| Compound | Symmetry | System | Theory | Remark | Result |
|---|---|---|---|---|---|
| 4H-SiC | P63mc | interstitial Ta, 4H polytype, charge 0, spin 1/2, about C3v symmetry, nucleus: Si with 4 C at 1.87 to 1.89 Å, 3.68 Å from the atom with the most spin, mean of 3 alike | r2SCAN on HSE06 geometries | - | spin density integrated over the atom's Voronoi cell 0.005 electrons |
| the reaction CH3CHCH2* → CH3CCH2* + H* on Al-terminated RuAl(100) | - | - | r2SCAN+rVV10//rev-vdW-DF2 | the same calculation in rev-vdW-DF2 missed its lab check | activation energy (E_a) relative to the adsorbed reactant state 0.89 eV; E_TS − E(gas-phase reactant) 0.17 eV |
| Nb | Im-3m | O interstitial at the (112) CTB, with an in-plane translation away from the ideal structure | PBEsol on r2SCAN geometries | not checked against measurements; may be too low, as whole planes slid; may not be converged with the cell's size | E_seg at the most favorable fault site, negative for attraction to the fault 0.162 eV |
| Σ3 (111)[1-10] symmetric tilt grain boundary in CsCl-type NiAl | - | pulled along its normal at 0 K with the lateral lattice held, 32-site bicrystal 4.0 Å across at its narrowest with boundaries 14 Å apart, 450 eV cutoff, strain counted from the clean bicrystal's length | r²SCAN | - | distance between the Al-Ni neighbours that the load stretches most (at 0% strain) 2.58 Å; largest inscribed sphere radius at 0% strain, with atoms treated as points 1.9 Å |